Computed values

Compound, Case, Functional, Remark, Result
"free-standing Hf₀.₅Zr₀.₅O₂ slab (parent phase: polar orthorhombic Pca21, orientation: (011), cation layers: 8)", "polar axis c, Hf and Zr in alternate planes, 1×2 cell, with 1 × (O²⁻ added on the positive face and O²⁻ taken off on the negative face) per 75 Å² cell", r²SCAN+rVV10, not checked against measurements, specific surface energy (mean of both faces) 1.89 J/m^2; energy measured from that of the bulk P21/c monoclinic structure 592.5 meV per cation; parent bulk phase energy with the monoclinic (P21/c) bulk set to zero 38.7 meV per cation; vacuum level step across the film (positive-polarization side minus negative-polarization side) -0.18 eV
"free-standing ZrO₂ slab (parent phase: tetragonal P42/nmc, orientation: (101), cation layers: 5)", "indexed on a 3.6 × 3.6 × 5.2 Å cell, with 4 H2O taken up on each face per 45 Å² cell", r²SCAN on r²SCAN+rVV10 geometries, the same calculation in r2SCAN+rVV10 missed its lab check, "specific surface energy (mean of both faces, relative to the crystal and free H2O at 0 K) -0.32 J/m^2; reaction energy per H₂O taken up by the bare film (negative if exothermic) -1.108 eV"
Pbcn HfO₂ (100) slab in vacuum (6 cation layers), "indexed on a 4.9 × 5.7 × 5.2 Å cell, with 1 × (O replaced by NH) on each face per 30 Å² cell", r²SCAN+rVV10, not checked against measurements, "specific surface energy (mean of both faces, relative to the crystal and free NH3 and H2O at 0 K) 3.05 J/m^2; formation energy relative to bulk monoclinic P21/c and gas-phase NH₃ and H₂O at 0 K 1064.3 meV per cation; parent bulk phase energy with the monoclinic (P21/c) bulk set to zero 120.4 meV per cation; reaction energy relative to the bare film per O replaced by NH, with NH₃ consumed and H₂O released (negative if favorable) 1.312 eV"
"9-cation-layer α-Al₂O₃(10-10) slab (corundum, R-3c) in vacuum", "indexed on a 4.8 × 4.8 × 13.0 Å cell, bare", LDA on r²SCAN+rVV10 geometries, not checked against measurements, "specific surface energy (mean of both faces) 2.60 J/m^2; energy relative to the bulk α (corundum, R-3c) phase 555.7 meV per cation; absolute difference in E_vac between the top and bottom surfaces 0.00 eV"